First-principles data

| crystal | symmetry | system | functional | remark | result |
|---|---|---|---|---|---|
| O12 Ti1 V4 | R-3 | - | r2SCAN+U | - | calculated min. direct gap 2.15 eV |
| C14 Nb2Ni3Si | - | - | PBEsol | - | atomic volume 12.7 A^3/atom |
| Al13 Fe3 | R3c | - | r2SCAN | - | spin polarization of the current (negative for minority spin) 0.00 %; minimum plasma energy ħω_p over all directions 1.67 eV; largest principal value of the plasma frequency tensor 2.40 eV; electron mean free path–resistivity product λρ_0 32.7 10⁻¹⁶ Ω m²; (ρλ)_min (best transport axis) 22.2 10⁻¹⁶ Ω m²; resistivity scaling figure of merit ρ0 × λ (worst axis) 42.9 10⁻¹⁶ Ω m² |
| Ir1 Os1 S1 Sb1 Se1 Te1 | P2_1 | - | HSE06 | - | calculated min. direct gap 1.34 eV; calculated band gap in the presence of spin-orbit coupling 0.72 eV |
| C4 Hf9 N6 | Cmcm | - | r2SCAN | - | ρ 12.56 g/cm³; formation energy ΔEcp relative to the most competing phases 44 meV per atom; energy of cohesion 7.69 eV/atom; D(EF) 0.12 per eV per atom |
| Ti4GeN3 | R-3m | - | PBEsol | - | magnetic moment per atom 0.00 μB/atom |
| Mo14 W1 | I4/m | - | r2SCAN | - | E_form 0.00 eV/atom |
| B8 C8 Nd7 S2 Se1 Te2 | P1 | - | r2SCAN+rVV10 | - | ρ 6.18 g/cm³; formation energy ΔEcp relative to the most competing phases 25 meV per atom; D(EF) 0.15 per eV per atom |
| La16 Ni8 O33 | P-4 | - | r2SCAN+U | - | atomic volume 13.4 A^3/atom |
| Nd1 O4 Ta1 | P2_1/c | - | HSE06 | 4f levels left out | calculated min. direct gap 5.38 eV; calculated band gap in the presence of spin-orbit coupling 5.19 eV |
| C16 Ca4 O48 Os1 Sr3 Zn8 | R-3 | - | r2SCAN | - | K0 103 GPa |
| Co1 Ga2 Mg1 | P2_1/c | - | r2SCAN | the magnetic order is undecided | magnetic moment per atom 0.00 μB/atom |
| Li2Y2ScAlP2N8 | P-4 | - | PBE0 | - | E_form -1.23 eV/atom |
| Fe17 Pt2 | I4/mmm | element: Pt | r2SCAN | - | surface energy γ of the lowest-energy face in its most stable termination 1.66 J m-2; electron work function for the energetically most favorable surface orientation and termination 4.91 eV; plan-view Pt share of the lowest-surface-energy plane 90 % |
| TaNi2Te3 | P21/m | (10-1) surface, no spin | r2SCAN+rVV10 | - | surface energy γ 0.19 J m-2 |
| N2 Sr1 Zr1 | P4/nmm | - | r2SCAN | - | E_form -1.56 eV/atom |